First-principles data

With DFT-r2SCAN, we obtain for NiPd3 (Cmcm) a site-projected magnetic moment of Ni of 1.19 μ_B.
With r²SCAN+rVV10, we obtain for RuBrCl5 (C2/c) a valence-band density-of-states effective mass of 5.5 m0, a VB effective density of states at 300 K of 3.2e+20 per cm³ and an E(VB) − E(VB−1) in the spin channel of the valence-band maximum of 0.00 eV.